DFT results

Task: estimate the r2SCAN+rVV10 result for wurtzite AlN with Zn on 12.5% of the cation sites and Ti on 12.5% of the cation sites (stress-free, one quasi-random Al36Zn6Ti6N48 cell).
Answer: mean Z* of N normal to the c axis -2.64 e and average Born effective charge of N, ∥ c -2.82 e